Calculated properties

At the HISS level, O-site C with added H close to the a-Al2O3/a-InGaZn4O7 interface (6.6 Å into the amorphous InGaZn4O7 from interface 1) (remark: one site in one model; a nearby site is lower; a lower state of another sort isn't counted; includes a wider rearrangement of the stack; an unsure charge correction; the passivant doesn't stay bonded at the defect; its depth differs with its charge; not checked against measurements) shows an energy of reaction for passivation, atoms referenced to H2 molecules, Fermi energy at midgap of a-InGaZn4O7 (negative = exothermic) of -1.57 eV.
According to DFT-HSE06, N replacing one Si atom near the interface of the Si4O5N2/Si(001) stack after H addition (7.3 Å into the Si from interface 1) (remark: one site in one model; the passivant doesn't stay bonded at the defect; not checked against measurements) has a binding energy Eb (> 0 if bound) with respect to the H interstitial 5.5 Å deep in Si, for EF at the Si VBM of 1.11 eV, a binding energy relative to interstitial H at a depth of 5.5 Å in the Si (positive if bound) with the Fermi level at Si midgap of 1.89 eV and a binding energy Eb vs. H_i located 5.5 Å into the Si (EF at the Si CBM, positive = bound) of 1.64 eV.
According to DFT-r2SCAN, V_O with added N near the a-Al2O3/a-InGaZnO4 interface (0.6 Å into the amorphous Al2O3 from interface 1) (remark: one site in one model; a lower structure may be missing; the passivant doesn't stay bonded at the defect; includes a wider rearrangement of the stack; an unsure charge correction; its depth differs with its charge; not checked against measurements) has an energy of reaction for passivation, atoms referenced to N2 molecules, Fermi energy at midgap of a-InGaZnO4 (negative = exothermic) of 2.44 eV and a passivation reaction energy with NH3 as source and 3/2 H2 as by-product, EF at mid-gap of amorphous InGaZnO4 (negative if exothermic) of 3.43 eV.
According to ωB97M-V//r²SCAN+rVV10, the reaction Ba* + 2 F* + Si(CH3)3(OCH3)(g) → Ba vacancy + BaF(OCH3)(g) + SiF(CH3)3(g) at a top Ba atom (originally bonded to 7 F) on BaF2(111) (1.48 nm² cell) (remark: r2SCAN+rVV10 missed its lab check on which materials etch) has a total reaction energy per atom removed of 6.42 eV.
According to r²SCAN+rVV10, a free-standing (010) film of 6 cation layers cut from polar orthorhombic (Pca21) HfO2 (polar axis c, 2×1 cell, bare, doped with 1 Al for Hf and 1 interstitial H per 53 Å² cell, dopants in the middle layers) (remark: not checked against measurements) has an average effective coordination number (ECN) of aluminum atoms of 4.0, a mean Al–ligand bond length of 1.811 Å, an avg. Al partial charge (Bader) of 2.50 e, a shortest interatomic distance between Al and H of 3.92 Å and an average change in host bond vectors far from the dopant sites of 0.11 Å.
At the r²SCAN + T-matrix level, Ce at the Zn position (Ce(Zn)) in zinc oxide (ZnO) (charge +2) (remark: not checked against measurements; the defect's scattering is probably a little low; a charged defect's resonance can depend on the cell's size) shows a lowest resonance frequency of phonon scattering from scattering phase shifts, sharp and broad resonances alike of 1.5 THz.
At the DFT-r2SCAN level, a Zn atom (bonded to 4 O; 2.02 Å from the defect) at an O vacancy (charge +2; the missing O was bonded to 2 In and 2 Zn; nearest metals Zn at 1.8 Å, Zn at 2.0 Å, In at 2.4 Å, In at 2.4 Å and Ga at 3.1 Å) in In-Ga-Zn oxide (amorphous, 5:1:3 metal atomic ratio) (remark: not checked against measurements; a learned potential made the glass; includes a lasting rearrangement of the glass; without the cell's charged background, about 0.2 eV higher per unit of positive charge; with the core hole its sign may differ) shows an initial-state Zn 1s core-level shift (CLS) from the mean Zn binding energy in the defect-free film of 0.31 eV and an initial-state Zn 1s core-level binding energy shift relative to the same atom in the defect-free structure of 0.10 eV.
According to r²SCAN+rVV10, the etch step (*N)3SiF + Cl(g) → (*N)2SiClF + *N• (Cl• breaking the Si-N back bond, from the Si side) on amorphous Si3N4 with 4.3 F and 4.3 NH per nm² (at a site with one Si that starts bonded to F at 1.58, N at 1.73, N at 1.77 and N at 1.80 Å, whose 1.80 Å bond breaks, 1.16 nm² cell) (remark: one patch of a glass that a learned potential made; one site of one small amorphous model; the surface is metastable, as it has a lower form; so low a frequency is only rough) has a lower bound on the wavenumber of the unstable (imaginary) mode at the TS of 184 cm-1.
According to PW6B95-D3(BJ)//ωB97X-D3(BJ), an intermediate minimum on the potential energy surface for the gas-phase ligand exchange YCl3 + SiH2Cl2 → YHCl2 + SiHCl3 (singlet, with both the old and the new bonds) (remark: not checked against measurements) has a H(298 K) − ΣH(free reactants, 298 K) of 30.7 kJ/mol.
At the optB88-vdW//rev-vdW-DF2 level, Ru(dmbd)(CO)3 adsorbed on Al-terminated RuAl(100) precovered with 14.9 Al per nm² (1.61 nm² cell, dmbd: 2,3-dimethylbutadiene) (remark: the same calculation in rev-vdW-DF2 missed its lab check on clean surfaces; the surface itself rearranges; an adsorbed state may be short-lived; the layer is metastable) shows an adsorption energy ΔE_ads (exothermic negative) of -2.42 eV and a ΔΔE_ads vs. clean surface (positive = weaker binding) of -0.98 eV.
At the r²SCAN+rVV10 level, the reaction O-H* + SiCl4 → O-SiCl3* + HCl (first ligand exchange) on hydroxylated β-Ga2O3(010), with 5.8 terminal OH and 5.8 bridging OH per nm² (1.37 nm² cell) shows a change in zero-point energy from the separated reactants to the transition state of 0.03 eV and a zero-point vibrational energy (ZPVE) correction to the energy of reaction, from separated reactants to separated products of -0.11 eV.
According to optB88-vdW on rev-vdW-DF2 geometries, an ordered monolayer of the carboxylic acid C7H6O2 (R-COOH → RCOO* + ½ H2, R = phenyl) on Al(111) (clean surface) (4.84 molecules per nm², 2 per cell) (remark: this kind of calculation missed its lab check; such changes were mostly too negative; noisy by about 0.05 eV; a thicker slab binds a little more weakly) has a work function change upon coating of -1.61 eV.
At the DFT-HSE06 level, Zn at the Ga position (Zn(Ga)) in luzonite Ga0.75Al0.25As (P-43m) (an ordered alloy) (remark: not checked against measurements) shows a highest stable defect charge state of 0.00 e and a lower limit of the stable charge states of -1 e.
According to DFT-r2SCAN, a trivalent germanium center (three Ge-Ge back bonds) plus added hydrogen near the (001) Ge/SiO2 boundary (1.0 Å into the Ge from interface 2) (remark: one site in one model; a lower structure may be missing; not checked against measurements) has a binding energy Eb (> 0 if bound) with respect to the H interstitial 7.0 Å deep in Ge, for EF at the Ge VBM of 1.87 eV, a binding energy relative to interstitial H at a depth of 7.0 Å in the Ge (positive if bound) with the Fermi level at Ge midgap of 1.87 eV and a binding energy Eb vs. H_i located 7.0 Å into the Ge (EF at the Ge CBM, positive = bound) of 1.71 eV.
According to r²SCAN on HSE06 geometries, the complex formed by a B monovacancy and a N antisite on the B site (V(B)–N(B)) in hexagonal BN (at the measured lattice, charge -2, spin 1/2, about C1 symmetry, nucleus: N with 1 N at 1.29 Å and 1 B at 1.43 Å, 1.29 Å from the atom with the most spin) (remark: in a test radical the isotropic part was over 25% off the all-electron value) has a ¹⁴N isotropic hyperfine coupling constant of 12.9 MHz and a ¹⁴N anisotropic hyperfine constant b (A∥ = a + 2b) of 14.3 MHz.
According to r²SCAN ΔSCF on r²SCAN+rVV10 geometries, an F atom (bonded to Mo; F-Mo 1.84 Å) of intact adsorbed MoF6 on bare monoclinic-phase HfO2 (001) substrate (coverage 0.95 per nm²) (remark: its lab check passed, but had no case like this; the surface is metastable, as it has a lower form; partly dissociated, with a bond stretched by over 18%; at best metastable, as a reacted form is lower; a bond of the surface opens; less sure, as electrons probably drifted into a level that the hole pulls down) has a F 1s core-level binding energy (CLBE, from the surface's pre-adsorption vacuum level, aligned to one measured peak) of 690.58 eV.
At the ωB97M-V/C-PCM//B3LYP-D4 with no outer waters level, the aqueous-phase ligand exchange [Sn(C2H4NO2)(H2O)2]⁺ + C2H4NO2⁻ → [Sn(C2H4NO2)2] + 2 H2O (ligand, in any protonation state: glycinate) (remark: the same calculation in ωB97M-V/SMD missed its lab check) shows a base-10 logarithm of the binding constant K at 25 °C of 19.8.
At the optB88-vdW on rev-vdW-DF2 geometries level, an ordered monolayer of the amine C6H7N (R-NH2 → RNH2*, R = phenyl) on bare (0001) surface of θ-TaN ending in an Ta layer (4.48 molecules per nm², 2 per cell) (remark: not checked against measurements; noisy by about 0.05 eV) shows a work function of the bare surface of 5.26 eV.
According to harmonic transition-state theory on RPBE//rev-vdW-DF2, the reaction N2H4* → 2 NH2* on Ir(211) precovered with 1.6 hfac per nm² (1.82 nm² cell, hfac: hexafluoroacetylacetonate) (remark: any barrier to entering the layer is left out) has a log10 of the unblocked reaction probability per gas-surface encounter at 300 °C (no blocking by the layer) of 0.0.
At the HSE06 on r²SCAN+rVV10 geometries level, tetragonal (P42/nmc) Hf0.5Zr0.5O2:Zn with Zn at a cation-site fraction of 3.12% and compensating V_O at an O-site fraction of 1.56% (clamped to the polar phase's (111) plane at -2% biaxial strain, in its own lowest orientation, one quasi-random Zr16Hf15ZnO63 cell) (remark: the same calculation in r2SCAN+rVV10 missed its lab check; the tetragonal cell is distorted, and is tetragonal only on average) shows a relative energy with respect to the ferroelectric Pca2_1 film of 4.5 meV per formula unit.
According to BEEF-vdW on rescaled rev-vdW-DF2 geometries, O_i beneath the ferromagnetic Co(0001) surface (the most weakly bound atom of an adsorbed layer of 4.2 O atoms/nm² (2 per cell), with the others left on the surface, most stable site up to 2.15 Å deep) (remark: the same calculation in rev-vdW-DF2 missed its lab check on pure metals) has an E − E(O on surface) of 2.41 eV.
According to rev-vdW-DF2 with HSE06 band edges, Sc at the Cd position (Sc(Cd)) in cadmium telluride (CdTe) (with the pure elements as reservoirs) (remark: not checked against measurements) has a defect formation energy at mid-gap of -1.35 eV and a favoured charge state with the Fermi energy at the middle of the band gap of 1 e.
At the DFT (LDA) level, w-ZnO with 8.33% In and 4.17% compensating vacancies on the cation sublattice (stress-free, one quasi-random Zn42In4O48 cell) (remark: not checked against measurements) shows a κ⊥ (static, perpendicular to c, fixed strain) of 9.72 and a static dielectric tensor component ε33 at fixed strain of 12.97.
According to r²SCAN+rVV10//rev-vdW-DF2, the reaction TiCl4(g) + 1/2 H2(g) + NH3(g) → TiN(s) + 4 HCl(g) (remark: this method missed its lab check, putting depositions too far uphill) has an electronic reaction energy ΔEr of 1.97 eV, a thermodynamic driving force as ΔG of reaction at 200 °C, each gas at 1 bar of 0.87 eV, a thermodynamic driving force as ΔG of reaction at 300 °C, each gas at 1 bar of 0.70 eV and a thermodynamic driving force as ΔG of reaction at 400 °C, each gas at 1 bar of 0.52 eV.
At the r²SCAN with a full core hole level, an O atom (neighbours Zn at 1.99 Å (which has 4 O), In at 2.18 Å (4 O), In at 2.24 Å (5 O), In at 2.31 Å (6 O)) in amorphous In-Ga-Zn oxide (In:Ga:Zn = 2:1:2) (defect-free, quenched sample 6, 1 eV broadening, energy scale calibrated to ZnO's measured peak) (remark: not checked against measurements; a learned potential made the glass) shows a peak absorption cross section at the oxygen K edge (1st peak out of 2) of 1.02 Mb and a maximum cross-section σ_max of O K-edge absorption peak 2 of 2 of 0.93 Mb.
At the DFT-r2SCAN level, a pair of substitutional aluminum (replacing molybdenum) and interstitial boron atoms in Mo (Im-3m) (108-site supercell, 3.51 Å apart, sharing 2 host neighbours, B beside 6 Mo) (remark: not checked against measurements; too high if a lone guest has a lower form; the interaction reaches far, so further shells and periodic images may matter) shows a binding energy (positive for attraction) of 0.122 eV.
According to B2GP-PLYP-D3(BJ)//ωB97X-D3(BJ), the gas-phase ion-pair formation e⁻ + MnEt(CO)5 → MnEt(CO)4⁻ (rearranged) + CO⁺ + e⁻ (remark: not checked against measurements) has a thermochemical threshold Eth(0 K) of 13.13 eV.
According to DFT-PBEsol, the band of the symmetric Rh-Si stretch of SiH bonded to three Rh (one mode per cell) at the reacting site before the step SiH3* → SiH2* + H* (earlier: SiH4 dissociates at its bond to H) on bare Rh(111) (1.0 nm² cell) (remark: not checked against measurements; two H had left the Si atom beforehand, which the equation doesn't show) has an IIR per cell (E ⊥ surface) of 3.9 km/mol.
At the rev-vdW-DF2 on r²SCAN+rVV10 geometries level, the reaction Sn-O + CH3OH → Sn-OCH3 + H-O of one molecule with one Sn-O bond in a-SnO2 (at one 1.93 Å bond picked for a low transition state, with the attacked Sn bonded to 5 O, and the leaving O to 2 Sn at an angle of 141° to the bond) (remark: the same calculation in r2SCAN+rVV10 missed its lab check on reaction energies; a learned potential made the glass; other bonds change too; the search is unsure in glasses with a metal; the attacked bond doesn't fully break) shows a ΔEr with respect to the isolated gas molecule and the empty glass host (exothermic if < 0) of 1.29 eV.
According to binary-encounter-Bethe (BEB) theory on G0W0 levels//ωB97X-D3(BJ), gaseous ZrCl(NH2)3 (name: triamidochlorozirconium) (remark: not checked against measurements) has a σ_ion (total, electron impact, 10 eV) of 0.0583 Å², a σ_ion (total, electron impact, 12 eV) of 0.971 Å², a σ_ion (total, electron impact, 15 eV) of 3.35 Å², a σ_ion (total, electron impact, 20 eV) of 7.23 Å², a σ_ion (total, electron impact, 30 eV) of 12.3 Å² and a σ_ion (total, electron impact, 50 eV) of 16.3 Å².
At the rev-vdW-DF2 level, SiCl4 on Co/Si-terminated CoSi(100) with 3.4 preadsorbed CO per nm² (1.17 nm² cell) (remark: this method missed its lab check on clean surfaces) shows an adsorption energy ΔE_ads (exothermic negative) of -0.82 eV and a ΔΔE_ads vs. clean surface (positive = weaker binding) of -0.19 eV.
At the HSE06 ΔSCF on r²SCAN+rVV10 geometries level, an F atom (bonded to W; F-W 1.85 Å) of intact adsorbed WF6 on bare monoclinic-phase ZrO2 (-111) substrate (coverage 0.75 per nm²) (remark: not checked against measurements; at best metastable, as a reacted form is lower; less sure, as electrons probably drifted into a level that the hole pulls down) shows a F 1s binding energy minus that of F bonded to W in gaseous WF6 of -2.80 eV.